With r2SCAN+rVV10, we obtain for AlLa$_3$O$_6$ (space group Cmc2$_1$, no. 36) a lowest optical phonon frequency ω$_{opt}$(Γ) of 66 1/cm and a highest optical phonon frequency for q → 0 including the nonanalytic term of 765 1/cm.

With r2SCAN+U, we obtain for VAl$_2$O$_5$ (space group Cmcm, no. 63) a lowest optical phonon frequency ω$_{opt}$(Γ) of 136 1/cm.

With r2SCAN+rVV10, we obtain for Ba3Ge2Sb4 (space group P21/c) a lowest optical phonon frequency ω$_{opt}$(Γ) of 24 1/cm, a highest optical phonon frequency for q → 0 including the nonanalytic term of 239 1/cm and a largest eigenvalue of the static dielectric tensor of 20.6.

With r2SCAN+U, we obtain for V$_2$In$_2$O$_7$ (space group C2/m, no. 12) a lowest optical phonon frequency ω$_{opt}$(Γ) of 110 1/cm.

With r2SCAN+U, we obtain for Mo$_3$GdBaKO$_{12}$ (space group C2, no. 5) a lowest optical phonon frequency ω$_{opt}$(Γ) of 59 1/cm.

With r2SCAN+rVV10, we obtain for Ba$_3$Ge$_2$As$_4$ (space group P2$_1$/c, no. 14) a lowest optical phonon frequency ω$_{opt}$(Γ) of 32 1/cm, a highest optical phonon frequency for q → 0 including the nonanalytic term of 261 1/cm and a largest eigenvalue of the static dielectric tensor of 20.4.

With r2SCAN+U, we obtain for VNbO$_4$ (space group P2$_1$/c, no. 14) a lowest optical phonon frequency ω$_{opt}$(Γ) of 93 1/cm.

Calculations on Pd3Zn5 (space group P4/mmm) with DFT-r2SCAN yield a lowest optical phonon frequency ω$_{opt}$(Γ) of 70 1/cm and a maximum zone-center phonon frequency without the nonanalytic correction of 191 1/cm.

Calculations on MgGeAs$_2$ (space group I-42d, no. 122) with r2SCAN+rVV10 yield a lowest optical phonon frequency ω$_{opt}$(Γ) of 74 1/cm, a highest optical phonon frequency for q → 0 including the nonanalytic term of 326 1/cm and a mean wavenumber of the polar vibrational modes of 272 1/cm.

With r2SCAN+U, we obtain for Fe$_5$Bi$_4$LaO$_{15}$ (space group P1, no. 1) a lowest optical phonon frequency ω$_{opt}$(Γ) of 31 1/cm.

Calculations on defect chalcopyrite Ga$_2$MnSe$_4$ with r2SCAN+rVV10 yield a lowest optical phonon frequency ω$_{opt}$(Γ) of 76 1/cm.

With r2SCAN+rVV10, we obtain for InLa$_3$Te$_6$ (space group Pnnm, no. 58) a lowest optical phonon frequency ω$_{opt}$(Γ) of -17 1/cm and a highest optical phonon frequency for q → 0 including the nonanalytic term of 208 1/cm.

With r2SCAN+rVV10, we obtain for GaSI (space group Pca21) a lowest optical phonon frequency ω$_{opt}$(Γ) of 34 1/cm, a highest optical phonon frequency for q → 0 including the nonanalytic term of 376 1/cm and a static dielectric constant perpendicular to the layers of 5.98.

With r2SCAN+rVV10, we obtain for Bi$_2$SnPd$_6$ (space group Pnma, no. 62) a lowest optical phonon frequency ω$_{opt}$(Γ) of -13 1/cm and a maximum zone-center phonon frequency without the nonanalytic correction of 195 1/cm.

With DFT-r2SCAN, we obtain for HfRh$_2$Si (space group Fm-3m, no. 225) a lowest optical phonon frequency ω$_{opt}$(Γ) of -11 1/cm and a maximum zone-center phonon frequency without the nonanalytic correction of 222 1/cm.

Calculations on orthorhombic Mo$_3$Fe$_2$O$_{12}$ with r2SCAN+U yield a lowest optical phonon frequency ω$_{opt}$(Γ) of 17 1/cm.